Calculated properties

Calculations on CsLaTe2 (R-3m) with PBEsol yield a lowest zone-centre optic mode frequency (negative when imaginary) of 51.02 cm^-1.